With r2SCAN, we obtain for Cu2Co3Se4 (P-4m2) (species: I) an energy given off on taking up solid I of 0.43 eV per I atom and a first-stage gravimetric I uptake capacity of 25.6 %.